Task: estimate the transition-state theory on rev-vdW-DF2//r2SCAN+rVV10 result for the reaction O-AlMeCl* + H → O-AlMe* + HCl (ligand's removal by a hydrogen atom; following O-H* + AlMe2Cl → O-AlMeCl* + CH4; the grafted Al is bonded to one O and one OH of the surface) on α-cristobalite SiO2(101) with a single-silanol density of 4.9 nm⁻² (in-plane supercell area of 1.63 nm²) (remark: not checked against measurements).
Answer: log10 of the pseudo-first-order rate constant (s⁻¹) for reaction of a free site with the gas at 1 Torr and 100 °C -5.4, log10 of the pseudo-first-order rate constant (s⁻¹) for reaction of a free site with the gas at 1 Torr and 200 °C -3.1, log10 of the pseudo-first-order rate constant (s⁻¹) for reaction of a free site with the gas at 1 Torr and 300 °C -1.6 and log10 of the pseudo-first-order rate constant (s⁻¹) for reaction of a free site with the gas at 1 Torr and 400 °C -0.5